Relaxed structures from a DFT study of interstitial O near the interface of monoclinic HfO2(001) on amorphous SiO2

They can include metastable forms and reference structures, such as a clean host or a free molecule. Learned potentials proposed many of the starting structures, and made any amorphous part.

A periodic cell (Hf100O357Si78, charge -1, net moment 1 μB), relaxed in HSE06:
535
Lattice="11.5873 11.5557 0 -11.3424 11.5557 0 0 0 26.6217" pbc="T T T"
O -0.916 1.854 0.048
O 2.94 8.589 0.021
O -3.499 8.813 0.117
O 7.971 8.921 0.111
O 3.453 11.297 0.093
O -0.839 13.359 0.118
O 0.631 15.619 0.062
O 3.004 20.169 0.087
O 1.283 6.712 0.178
O -8.017 11.274 0.182
O 1.293 18.275 0.202
O -5.186 15.567 0.295
O 6.248 15.694 0.308
O 0.629 9.275 0.494
O 2.901 13.833 0.511
O -1.732 16.84 0.52
O 0.725 20.852 0.512
O -1.849 5.27 0.565
O 5.513 7.02 0.636
O -3.871 11.836 0.61
O 7.603 11.825 0.646
O -8.526 13.995 0.607
Hf -5.756 11.371 0.708
Hf 5.712 11.428 0.702
Hf 3.611 6.675 0.763
O -6.006 7.002 0.766
Hf 3.672 18.332 0.949
Hf -1.449 8.987 0.971
Hf -1.327 20.582 0.976
Hf 0.836 2.196 1.163
Hf -3.731 4.478 1.245
Hf 0.911 13.767 1.232
Hf -3.609 16.007 1.248
Hf -2.214 12.336 1.425
Hf 9.301 12.363 1.383
Hf -6.613 14.671 1.406
Hf 4.834 14.741 1.397
Hf -9.045 10.097 1.548
Hf 2.435 10.054 1.535
Hf 0.156 5.565 1.555
Hf 6.834 7.988 1.64
Hf 0.244 17.134 1.585
Hf -4.635 7.968 1.691
O 3.673 4.926 1.796
O 1.334 11.847 1.779
O -10.129 11.863 1.818
O -2.999 14.236 1.843
O 8.435 14.241 1.804
O 3.729 16.449 1.766
O -5.595 9.693 1.935
O 5.852 9.717 1.867
O -0.806 7.34 1.997
O -0.712 18.904 2.006
O -1.33 10.667 2.397
O 10.138 10.69 2.4
O 5.592 12.997 2.364
O -3.597 17.723 2.44
O 0.921 3.772 2.501
O -3.722 6.146 2.474
O 3.286 8.335 2.537
O -5.806 12.997 2.472
O 1.031 15.321 2.544
O -8.172 8.342 2.572
O -0.639 1.739 2.718
O -2.83 8.644 2.722
O 8.618 8.665 2.711
O 1.641 6.246 2.841
O -7.596 10.947 2.83
O 3.861 10.949 2.779
O -0.503 13.28 2.751
O -4.998 15.575 2.843
O 6.418 15.561 2.827
O 1.79 17.817 2.825
O -1.121 5.107 3.218
O 3.657 14.395 3.231
O -1.015 16.664 3.232
O 1.256 9.717 3.251
O -3.178 12.1 3.304
O 8.287 12.115 3.277
O -7.781 14.393 3.262
O 1.371 21.284 3.284
O 5.881 7.562 3.44
O -5.569 7.559 3.505
Hf 0.355 11.531 3.647
Hf 2.638 4.614 3.673
Hf -1.947 6.947 3.703
Hf 4.834 9.326 3.722
Hf -11.115 11.557 3.654
Hf -4.196 13.832 3.713
Hf 7.285 13.835 3.679
Hf 2.741 16.168 3.697
Hf -1.852 18.518 3.7
Hf -6.619 9.334 3.764
Hf 4.096 12.594 4.03
Hf -0.587 3.345 4.122
Hf 1.782 7.911 4.105
Hf -2.789 10.281 4.107
Hf 8.669 10.301 4.084
Hf -7.352 12.595 4.065
Hf 1.89 19.486 4.127
Hf -5.142 5.673 4.181
Hf -0.481 14.898 4.161
Hf -5.025 17.242 4.163
O 6.655 10.018 4.446
O -9.394 12.335 4.432
O 2.065 12.326 4.419
O -2.599 3.041 4.495
O 4.331 5.375 4.498
O -4.798 10.017 4.483
O -2.47 14.579 4.533
O 4.446 16.933 4.486
O -0.233 7.555 4.566
O -0.119 19.107 4.567
O -0.91 10.545 5.048
O 10.542 10.545 5.047
O 5.989 12.866 5.028
O 1.312 3.628 5.087
O -3.24 5.926 5.115
O 3.649 8.24 5.145
O -5.462 12.861 5.094
O 1.431 15.184 5.104
O -3.127 17.479 5.111
O -7.823 8.24 5.168
O -0.31 1.461 5.328
O 4.381 10.71 5.34
O -0.179 13.015 5.348
O 2.076 6.071 5.416
O -2.501 8.377 5.38
O -7.071 10.707 5.377
O -4.731 15.326 5.4
O 6.738 15.326 5.385
O 2.192 17.621 5.417
O -2.391 19.932 5.367
O -0.956 4.378 5.942
O 1.372 8.97 5.904
O -3.171 11.287 5.937
O 8.28 11.298 5.914
O -7.738 13.589 5.933
O 3.724 13.593 5.902
O 1.488 20.516 5.927
O 5.96 6.608 6.036
O -0.838 15.939 5.96
O -5.502 6.584 6.057
Hf 1.596 1.737 6.28
Hf -2.966 4.053 6.331
Hf -0.599 8.619 6.337
Hf -5.171 10.959 6.313
Hf 6.283 10.955 6.28
Hf 1.721 13.288 6.286
Hf -2.854 15.606 6.348
Hf -0.49 20.174 6.334
Hf 3.934 6.352 6.37
Hf 4.054 17.91 6.374
Hf 3.106 9.649 6.731
Hf -1.431 11.971 6.715
Hf 10.028 11.969 6.699
Hf -6.016 14.304 6.737
Hf 5.445 14.304 6.71
Hf 0.776 5.062 6.773
Hf -3.758 7.346 6.789
Hf -8.357 9.65 6.75
Hf 0.898 16.618 6.787
Hf -3.641 18.902 6.782
O -9.329 11.439 7.046
O 2.141 11.442 7.049
O -4.741 9.119 7.119
O 6.72 9.124 7.102
O 9.095 13.787 7.125
O 4.491 16.084 7.143
O 4.377 4.535 7.154
O -0.146 6.854 7.235
O -2.364 13.789 7.151
O -0.027 18.408 7.238
O -0.582 10.276 7.65
O -0.464 21.833 7.642
O 1.654 3.358 7.71
O -5.128 12.6 7.691
O 6.331 12.602 7.652
O 1.774 14.908 7.715
O -2.891 5.654 7.759
O -7.462 7.954 7.773
O 4.001 7.962 7.76
O -2.772 17.212 7.77
O 0.105 1.291 7.943
O -6.675 10.515 7.949
O 4.787 10.518 7.927
O 2.451 5.919 8.04
O -2.106 8.19 8.044
O 0.232 12.84 7.96
O -4.315 15.177 8.006
O 7.149 15.177 7.986
O 2.575 17.469 8.041
O -1.987 19.747 8.03
O 2.002 9.295 8.498
O -2.512 11.633 8.529
O 8.947 11.634 8.509
O 4.404 13.984 8.535
O 2.134 20.856 8.515
O -0.308 4.706 8.61
O -7.054 13.991 8.56
O -0.19 16.258 8.623
O -4.793 7.033 8.684
O 6.662 7.033 8.675
Hf -5.792 8.804 8.947
Hf 5.666 8.807 8.932
Hf -10.376 11.114 8.869
Hf 1.089 11.105 8.88
Hf -3.429 13.422 8.912
Hf 8.035 13.425 8.891
Hf 3.321 4.211 8.973
Hf 3.448 15.76 8.97
Hf -1.231 6.509 9.065
Hf -1.111 18.065 9.062
Hf 9.376 9.832 9.349
Hf -6.639 12.15 9.298
Hf 4.825 12.15 9.278
Hf 0.16 2.896 9.366
Hf -4.36 5.201 9.42
Hf 2.482 7.556 9.449
Hf -2.09 9.829 9.368
Hf 0.279 14.446 9.377
Hf -4.247 16.763 9.437
Hf 2.615 19.107 9.454
O -4.074 9.537 9.747
O 7.389 9.536 9.727
O -8.638 11.819 9.668
O 2.829 11.806 9.673
O -1.827 2.438 9.863
O 0.521 7.109 9.928
O -1.704 13.983 9.89
O -6.253 16.46 9.865
O 5.221 16.451 9.859
O 0.65 18.657 9.922
O -0.215 10.131 10.215
O 6.706 12.4 10.248
O -0.09 21.69 10.197
O 2.017 3.184 10.307
O -4.755 12.399 10.275
O 2.138 14.736 10.305
O -2.502 5.362 10.368
O -7.039 7.738 10.395
O 4.417 7.741 10.388
O -2.386 16.935 10.402
O 0.462 0.994 10.54
O -6.327 10.23 10.524
O 5.138 10.232 10.51
O -4.007 14.848 10.541
O 7.457 14.846 10.521
O 2.822 5.608 10.635
O 0.588 12.544 10.557
O 2.958 17.154 10.633
O -1.65 19.47 10.726
O -1.781 7.908 10.751
O 2.103 8.848 11.101
O 8.965 10.955 11.129
O -7.027 13.169 11.085
O 4.438 13.182 11.062
O 2.232 20.388 11.109
O -0.215 3.878 11.249
O -2.499 10.959 11.151
O -0.094 15.423 11.259
O -4.744 6.127 11.526
Hf -9.029 12.77 11.525
Hf 2.443 12.773 11.525
O -4.636 17.682 11.515
Hf -2.252 3.636 11.57
Hf 4.698 5.939 11.621
Hf -4.408 10.471 11.615
Hf 7.059 10.461 11.598
Hf -2.131 15.178 11.595
Hf 4.839 17.482 11.62
Hf 0.098 8.267 11.715
Hf 0.237 19.808 11.704
Hf -0.717 11.546 11.847
Hf 10.75 11.536 11.82
Hf -5.217 13.761 11.803
Hf 6.248 13.761 11.785
Hf -7.617 9.47 11.905
Hf 3.84 9.482 11.891
Hf 1.547 4.604 12.031
Hf 1.67 16.153 12.026
O -8.454 11.142 12.343
Hf -3.073 7.049 12.424
O -3.953 8.776 12.4
O 7.522 8.761 12.37
O 3.012 11.152 12.359
Hf -2.933 18.587 12.367
O -6.349 15.419 12.472
O 5.135 15.427 12.482
O 1.441 6.9 12.58
O 1.584 18.421 12.561
O -0.452 9.852 12.727
O -0.332 21.397 12.701
O 2.53 2.901 12.846
O -1.726 13.207 12.832
O 9.759 13.213 12.786
O 2.664 14.457 12.842
O -4.154 12.237 12.904
O 7.328 12.239 12.871
O -7.465 7.709 13.002
O 3.988 7.744 13.007
O 7.737 14.638 13.026
O -2.134 4.969 13.066
O -6.018 10.521 13.093
O 5.452 10.531 13.084
O -10.658 12.211 13.142
O -3.742 14.636 13.055
O -1.996 16.501 13.083
O -1.002 7.092 13.213
O 0.803 12.232 13.167
O -0.858 18.627 13.17
O 3.271 5.428 13.256
O 3.409 16.942 13.268
Si -7.352 14.671 13.532
Si 4.117 14.689 13.537
O 0.456 4.796 13.649
Si 2.698 6.916 13.591
O -6.579 13.166 13.625
O 4.905 13.184 13.59
Si 8.372 13.274 13.632
Si 2.835 18.433 13.581
Si -3.118 13.272 13.678
O 0.592 16.339 13.655
Si -0.9 5.587 13.935
Si -0.761 17.139 13.933
Si -6.32 11.613 14.25
Si 5.158 11.64 14.227
O 1.585 9.858 14.3
O -3.27 18.478 14.347
O 1.713 21.369 14.254
O -3.439 6.949 14.405
Si -10.65 11.275 14.449
Si 0.818 11.32 14.491
O 10.774 11.024 15.047
O -7.436 15.165 15.015
O 2.283 7.444 15.07
O -7.557 11.04 15.072
O -0.678 11.066 15.105
O 3.926 11.112 15.083
O 4.008 15.087 15.055
O 2.408 18.952 15.055
O -3.196 13.258 15.302
O 8.326 13.27 15.256
O -5.232 11.805 15.416
O 6.265 11.849 15.37
O -1.113 5.343 15.526
O -2.452 9.121 15.506
O 8.954 9.116 15.525
O -0.953 16.931 15.531
Si 1.718 20.345 15.521
Si 1.622 8.843 15.571
O -9.844 11.949 15.702
O 1.635 12.005 15.733
Si -3.122 19.227 15.745
Si -3.22 7.709 15.793
O 0.171 20.199 15.935
Si -1.003 21.329 15.99
O 0.095 8.723 16.068
Si -1.117 9.817 16.051
Si 7.013 12.99 16.215
Si -8.586 11.108 16.296
Si 2.907 11.178 16.314
Si -4.506 12.956 16.273
O 6.757 7.897 16.365
O -5.419 14.298 16.449
O 6.127 14.346 16.417
O -4.629 8.004 16.503
Si -6.803 15.151 16.482
Si 4.733 15.186 16.479
O -9.033 9.581 16.668
O 2.496 9.643 16.69
O 4.911 16.766 16.748
O 4.731 5.151 16.844
O -2.389 6.933 16.98
O -2.322 18.462 16.961
Si -1.208 5.838 17.058
Si -1.097 17.415 17.062
O -7.959 14.504 17.389
O 0.217 6.471 17.494
O 10.216 10.309 17.492
O -1.37 10.353 17.538
O 3.67 14.59 17.528
O 0.281 18.119 17.532
O 4.569 7.739 17.623
O -7.974 11.861 17.567
O 3.514 11.949 17.582
O -6.846 7.758 17.677
Si 6.061 8.393 17.714
O 7.319 12.39 17.683
O 6.25 9.989 17.765
O -4.214 12.387 17.752
Si -5.356 8.397 17.872
Si 4.356 17.756 17.911
Si 4.226 6.188 17.979
O -5.206 9.978 18.059
O 2.773 17.628 18.081
O -1.487 4.716 18.234
O -1.328 16.271 18.229
O 2.662 6.027 18.259
Si -8.338 13.251 18.32
Si 3.184 13.322 18.384
O 1.432 1.671 18.667
Si 6.984 11.12 18.661
O 1.61 13.365 18.71
Si 1.34 17.937 18.728
Si 1.185 6.373 18.776
Si -4.52 11.212 18.863
O 6.69 7.854 19.114
Si 10.005 10.579 19.053
Si -1.478 10.673 19.105
O -4.792 7.711 19.243
O 5.116 17.235 19.237
O 5.087 5.777 19.275
O 8.405 10.68 19.32
O 10.778 11.938 19.436
O -0.613 12.001 19.399
O -3.051 10.833 19.475
O 1.202 7.767 19.567
O -7.412 13.4 19.595
O 0.849 16.708 19.649
O 1.397 19.273 19.613
Si -0.79 4.403 19.696
O 0.614 5.209 19.74
O 4.076 13.343 19.713
Si -0.602 15.99 19.685
Si 0.314 1.469 19.818
O 5.903 11.417 19.82
Si 0.486 13.083 19.85
O -0.665 20.937 19.92
O -0.49 2.849 19.959
Si 6.224 6.621 20.041
O -0.789 9.477 19.961
O -5.596 11.556 20.012
O -0.357 14.441 20.038
Si -5.329 6.441 20.08
O -3.835 17.264 20.333
O -4.1 5.458 20.372
O -9.731 10.124 20.423
O 1.774 10.144 20.428
Si 0.658 8.959 20.478
Si 0.78 20.458 20.486
Si 4.913 12.359 20.671
Si -6.518 12.722 20.749
O -1.443 16.599 20.93
O -1.694 4.864 20.958
O -5.198 13.699 21.041
O -10.248 12.557 21.182
O 1.281 12.575 21.189
O 5.532 7.096 21.438
O -7.731 11.484 21.431
O -6.043 6.814 21.494
O 3.769 11.549 21.52
O 5.941 13.253 21.523
Si -3.156 4.998 21.599
Si -9.381 11.234 21.553
Si 2.164 11.248 21.561
Si -2.9 16.808 21.566
O -6.01 16.057 21.849
O 0.528 8.483 22.025
O 5.341 15.74 21.995
O 0.63 20.013 22.039
O -7.417 13.403 22.094
Si -4.992 14.822 22.167
O 7.859 15.12 22.156
O -3.485 15.417 22.194
Si 6.356 14.538 22.383
Si 5.069 5.961 22.5
Si 5.123 17.241 22.573
O -2.949 17.971 22.708
O -3.2 6.143 22.765
O 3.548 6.102 22.981
O -9.82 10.596 22.989
O 1.692 10.608 22.995
O 3.626 17.35 23.101
Si 0.738 9.323 23.389
Si 0.833 20.857 23.406
O -5.478 14.144 23.583
Si -7.086 13.88 23.655
O 6.015 6.051 23.803
O -5.517 5.832 23.874
O -0.696 9.785 23.945
O 6.169 14.014 23.91
Si -4.12 6.584 24.043
Si -3.906 18.315 23.986
O -0.606 21.303 23.966
O 3.562 3.703 24.059
O 1.456 5.164 24.202
O 7.205 8.322 24.248
O -0.006 2.971 24.343
Si 3.052 5.221 24.259
O -4.36 8.156 24.262
O -1.208 12.228 24.339
O 10.509 12.228 24.32
O -0.119 14.514 24.43
O 1.799 16.22 24.373
O -3.184 10.386 24.506
O 8.331 10.582 24.538
O -7.801 12.757 24.535
O 1.348 8.402 24.569
O 3.65 12.953 24.593
Si 3.313 16.705 24.563
O 1.457 19.95 24.587
O -1.002 5.345 24.729
Si -1.657 10.738 24.804
Si 9.891 10.817 24.816
O -0.664 17.029 24.764
Si 4.915 13.964 24.905
O 4.232 15.414 24.915
Si 0.289 4.421 24.993
Si 0.426 15.893 25.078
Si -0.147 1.625 25.205
Si -0.249 13.139 25.218
Si -4.184 9.389 25.312
Si 7.335 9.547 25.306
O -3.215 17.653 25.297
O -3.427 6.04 25.411
O 3.578 5.816 25.635
O 5.972 10.281 25.7
O 1.253 12.604 25.674
O 3.566 17.741 25.714
Si -1.856 6.161 25.809
O -5.513 10.151 25.751
O -10.029 12.776 25.82
Si -1.675 17.766 25.784
O -1.303 7.64 26.02
Si 2.886 12.621 25.986
O -1.193 19.262 26.028
Si -8.126 12.766 26.141
Si 1.418 8.199 26.167
Si 1.505 19.756 26.19
O -1.471 10.722 26.416
O 10.028 10.791 26.437
O 5.322 13.375 26.376
O 0.557 4.149 26.592
O -6.467 13.147 26.562
